amorphous InGaZnO4 of low density (5.24 g/cm³), O atom (bonded to 1 In and 2 Ga; 3.63 Å from the defect) at interstitial H (charge -1; as a hydroxyl; nearest metals Ga at 2.5 Å, In at 2.6 Å, Zn at 2.8 Å, In at 3.0 Å and In at 3.1 Å)
functional: HSE06 on r²SCAN geometries
remark: such values missed their lab check; a learned potential made the glass; metals trap two of the electrons, and in HSE06 such forms are almost never as stable as charge +1
¹⁷O NMR quadrupolar coupling parameter C_Q: 5.53 MHz

H-covered Si(001)-2×1, reaction Si2H6(g) + H* → Si2H5* + H2(g) (exchange with a surface group; the molecule's Si atom gives one of its own H atoms to the leaving group, and takes the surface's) at a surface Ge atom next to Ge, 2.36 nm² cell
functional: transition-state theory on ωB97M-V//r²SCAN+rVV10 with a CCSD(T) cluster correction
remark: not checked against measurements
log10 of the rate constant in s⁻¹ from the adsorbed state at 800 °C: 2.9
log10 of the rate constant in s⁻¹ from the adsorbed state at 1000 °C: 4.7

bond-switching model of amorphous SiO2 at normal density, one CO2 molecule, at the transition state in the bottleneck of one simulation cell, within a ring of 8 Si and 8 O, centered 2.11 Å from the nearest atom of the unperturbed glass, shortest contact C···O 2.44 Å
functional: r²SCAN+rVV10
remark: the glass is a bond-switching model
net Bader charge on the molecule: -0.03 e
longest molecular bond length: 1.170 angstrom
max. atomic displ. (host atoms): 0.49 angstrom
strain energy stored in the glass: 0.52 eV

single Ti atom adsorbed on the bare Ta-terminated θ-TaN(0001) surface
functional: transition-state theory on r²SCAN+rVV10 with rev-vdW-DF2's prefactor
remark: this method missed its lab check on barriers; the program warned about an electronic state; the slab's magnetism may be an artefact
k_hop per path along the easiest direction (T = 25 °C): 1e+09 s⁻¹
k_hop per path along the easiest direction (T = 100 °C): 4.9e+09 s⁻¹
k_hop per path along the easiest direction (T = 250 °C): 3e+10 s⁻¹
k_hop per path along the easiest direction (T = 400 °C): 8e+10 s⁻¹

4H-silicon carbide, Mg_Si defect, at a cubic (k) Si lattice site, total spin moment 1 μB in the -1 charge state and 0 μB in the -2 charge state
functional: r2SCAN
mass-weighted lattice relaxation ΔQ between the -1 and -2 charge states: 0.61 amu^½ Å
max. atomic displacement, -1/-2: 0.05 angstrom

pristine Mo(110), surface Mo atom (bonded to 14 Mo; 2.1 Å below the surface's top heavy atom; one of 16 alike)
functional: r²SCAN ΔSCF on r²SCAN+rVV10 geometries
Mo 3d5/2 binding energy (referenced to the Fermi level, calibrated to one measured line): 228.03 eV
binding energy offset of the molybdenum 3d5/2 photoemission peak from the substrate's own peak: 0.14 eV
initial-state part of BE(Mo 3d5/2) − BE(substrate Mo 3d5/2): 0.07 eV
final-state term of ΔEB(Mo 3d5/2) relative to the substrate peak: 0.07 eV

gaseous Mo(MeCp)(CO)2, name: dicarbonyl(methylcyclopentadienyl)molybdenum
functional: ωB97M-V//ωB97X-D3(BJ)
relative electronic energy of the quartet state (doublet = 0): 0.18 eV

hafnon (hafnium silicate), Nb_Hf defect
functional: DD-RSH-CAM
remark: less sure for a partly filled d or f shell; this method missed its lab check
E(+/0) - E_VBM: 4.56 eV
E_CBM - E(+/0): 4.31 eV
E(0/−) - E_VBM: 6.34 eV
E_CBM - E(0/−): 2.52 eV

hafnium oxide, O recoil, 192-atom monoclinic baddeleyite cell at 0 K, a < b < c setting, β = 99°, one event with 20.6 eV transferred to an atom bound to 4 Hf, knocked approximately 3° away from [001] and 50° away from a bonded neighbour, with the O atom 2.6 Å ahead lying 0.2 Å off the initial line of flight
functional: RPBE on r²SCAN geometries
remark: not checked against measurements
total formation energy of the relaxed residual defects: 5.24 eV

wet-chemical oxidation of the Ge-H bond in Ge(GeH3)2F-H (cluster model for Ge) with aqueous PAA (peracetic acid), reactants plus 3 explicit H2O, etchant conc. 1 M, multistep oxidative route
functional: PBE0-D3(BJ)/SMD//B3LYP-D4
remark: this method missed its lab check; B3LYP-D4 and ωB97M-V disagree, so the saddle may be misplaced; ωB97M-V's barriers for Ge and SiGe are far above those from measured etch rates
Δ‡G at 25 °C (greatest increase from the reactants or any preceding local minimum): 99.1 kJ mol⁻¹
lg(k/s⁻¹) per bond from Eyring theory at 25 °C and c(etchant) = 1 mol/L: -4.6

Si(100)-(2×1), with one H on each dimer atom, reaction [C4H9O3P]H* + Ru(EtCp)2 → [C4H9O3P]Ru(EtCp)* + EtCpH (Ru(EtCp)2 = bis(ethylcyclopentadienyl)ruthenium) at a full inhibitor layer of butylphosphonic acid (bound by BuPO3H2 + H* → PC4H10O3* + H2; 5.1 per nm²), less one molecule per cell,, 1.18 nm² cell, gas at 10 Pa
functional: transition-state theory on HSE06-D3(BJ)//r²SCAN+rVV10
remark: not checked against measurements; with estimated vibrations
Ea,des of the gaseous product at 250 °C (Arrhenius): 0.80 eV
log10 k in s⁻¹ for the product desorption step at 250 °C: 10.0

one Ti atom on substrate-free monolayer 1H-MoTe2 with an isolated O_Te point defect in the top Te sublayer
functional: HSE06+rVV10 on r²SCAN+rVV10 geometries
remark: not checked against measurements; a trap on the path costs more to leave; assumes that the spin changes freely
out-of-plane diffusion barrier across the sheet from the top side, from the landing site: 2.34 eV
through-layer migration barrier for an atom landing on the lower face, relative to its landing site: 1.79 eV